monoclinic Ca(SCN)2 [P21/c] by r2SCAN, of the electrons alone, at long wavelengths -> linear birefringence 0.504, n 1.808
tetragonal Cu2BrCl [P-4m2] by the Wannier-Mott model (on r2SCAN's masses and permittivity) -> exciton binding energy E_b (Wannier–Mott model) 0.104 eV, Wannier-Mott exciton radius 14.3 Å
trigonal CaNb2As2P [P-3m1] by GGA-PBE -> net magnetization 0.00 μB per atom
hexagonal Zr3Ru3As2P [P-62m] by r²SCAN -> cell volume per atom 16.0 A^3/atom
Ba2Pt2S [R-3m] by HSE -> net magnetization 0.00 μB per atom
orthorhombic BiSCl [Pnma] by r²SCAN -> m*_DOS,e 1.93 m0, r2SCAN conduction-band effective mass in the lightest direction 0.32 m0, maximum directional electron effective mass 1.85 m0, vertical energy gap from the conduction band edge to the next band up 0.15 eV, hole density-of-states effective mass 2.67 m0, smallest principal effective mass of holes 1.49 m0
tetragonal LaCuAl4Si2 [P4/mmm] by GGA-PBEsol -> cell volume per atom 17.7 A^3/atom
trigonal V4Be2C5 [P-3m1] by r²SCAN -> volumetric mass density 5.12 g/cc, ΔE vs. competing phases 68 meV/atom, cohesive energy 6.30 eV/atom, electronic density of states at the Fermi level N(E_F) 0.26 per eV per atom
tetragonal YNiSi [I41md] by r²SCAN -> heat of formation -0.84 eV/atom
Na8(HPO4)(PO4)2 [Pmn21] by HSE -> theoretical bandgap energy 5.62 eV
hexagonal ScVB4 [P6/mmm] by r²SCAN -> volumetric mass density 4.39 g/cc, ΔE vs. competing phases -32 meV/atom, cohesive energy 6.46 eV/atom, electronic density of states at the Fermi level N(E_F) 0.21 per eV per atom
rhombohedral Ta3C2N [R-3m] by r²SCAN -> cell volume per atom 10.9 A^3/atom